First-principles data

Q: What does r2SCAN+rVV10 give for Y as a dilute alloying solute in La-Hf-Bi compound La$_3$HfBi$_5$ (space group P6$_3$/mcm) (remark: it replaces La; with a chemical potential of -2.76 eV for the replaced atom)?
A: The impurity solution energy relative to its pure element is -2.03 eV.

Q: What does r2SCAN give for In as a dilute alloying solute in Ta-Fe compound TaFe$_2$ (space group P6$_3$/mmc) (remark: it replaces Ta; with a chemical potential of -0.25 eV for the replaced atom)?
A: The impurity solution energy relative to its pure element is 0.21 eV.

Q: What does r2SCAN give for a dilute Sb solute in RuO2 (space group P42/mnm) (remark: it replaces Ru; with a chemical potential of -1.38 eV for the replaced atom)?
A: The impurity solution energy relative to its pure element is -2.53 eV.

Q: What does r2SCAN give for Sn as a dilute alloying solute in B2 ScAl (remark: it replaces Al; with a chemical potential of -0.76 eV for the replaced atom)?
A: The impurity solution energy relative to its pure element is -0.58 eV.

Task: estimate the r2SCAN result for Cu as a dilute alloying solute in Ti$_9$Se$_2$ (titanium selenide) (space group Pbam) (remark: it replaces Se; with a chemical potential of -2.82 eV for the replaced atom).
Answer: impurity solution energy relative to its pure element 0.16 eV

Q: What does r2SCAN give for a dilute B-for-N substitution (B$_{\mathrm{N}}$) in ZrTiN$_2$ (zirconium titanium nitride) (space group P4/mmm) (remark: with a chemical potential of -2.92 eV for the replaced atom)?
A: The impurity solution energy relative to its pure element is -0.76 eV.

Q: What does r2SCAN give for W as a dilute alloying solute in hexagonal Mn$_3$Ga (remark: it replaces Mn; with a chemical potential of -0.08 eV for the replaced atom)?
A: The impurity solution energy relative to its pure element is 0.59 eV.

Task: estimate the r2SCAN result for Ti as a dilute alloying solute in MnP-type PdGe (space group Pnma) (remark: it replaces Pd; with a chemical potential of -0.84 eV for the replaced atom).
Answer: impurity solution energy relative to its pure element -0.52 eV